Simulation summary

- NbMoGa in I4mm: r2SCAN nearest neighbours (Nb–Mo) 2.75 Å, nearest neighbours (Mo–Ga) 2.77 Å